IrRu2YC in P4/mmm, tetragonal by r²SCAN -> reflectivity (450 nm) 56 %, reflectivity (550 nm) 52 %, reflectivity (633 nm) 48 %, reflectivity (650 nm) 47 %
FeSr3N3 in P63/m, hexagonal by r²SCAN -> magnetization M 0.00 μB per atom
C9H13ClNO2P in P-1, triclinic by r2SCAN+rVV10 -> elastic constant C11 19.3 GPa, elastic constant C12 3.3 GPa, elastic constant C13 5.9 GPa, elastic constant C22 21.6 GPa, elastic constant C23 7.3 GPa, elastic constant C33 15.7 GPa
CrCu3Tl2F12 in C2/m, monoclinic by r2SCAN+U -> computed smallest valence-to-conduction band separation at the same k-point 1.08 eV, computed band gap in the presence of spin-orbit coupling 1.00 eV